DFT results

rev-vdW-DF2 predicts that chd adsorbed on Mo(110) precovered with 10.7 O per nm² (1.12 nm² cell, chd: 1,3-cyclohexadiene) (remark: the layer rearranges into a higher form than its reference, and a lower one may exist; the layer has a lower arrangement that the search missed) has a net Bader charge of the adsorbate of -0.47 e, an adsorption-induced work function change of -0.84 eV and an upper end of the adsorbate's harmonic vibrational spectrum of 3074 cm⁻¹.